We ran r2SCAN+rVV10 on monoclinic Hf0.5Zr0.5O2, space group P21/c, doped with antimony (18.8% of cation sites) and containing 4.69% compensating oxygen vacancies (cell and ions relaxed to zero stress, single Hf13Zr13Sb6O61 SQS cell) and found that its Sb effective coordination number is 4.0, its average bond distance of Sb to its bonded neighbors is 2.090 Å, its Hf effective coordination number is 6.4, its average bond distance of Hf to its bonded neighbors is 2.116 Å, its Zr effective coordination number is 6.5 and its average bond distance of Zr to its bonded neighbors is 2.141 Å.